{"compound": "orthorhombic W₂InO₆", "space_group": "Ima2", "method": "r²SCAN", "maximum local magnetic moment [μB]": 0.28, "magnetisation μ_0M [T]": 0.00, "energy of the lowest non-ferromagnetic order relative to the ferromagnetic state [meV per magnetic atom]": -5}
{"compound": "orthorhombic Cr₃B₂", "space_group": "Cmmm", "method": "r²SCAN", "maximum local magnetic moment [μB]": 1.76, "magnetisation μ_0M [T]": 0.12, "absolute DOS spin polarization at E_F [%]": 39, "energy of the lowest non-ferromagnetic order relative to the ferromagnetic state [meV per magnetic atom]": -39}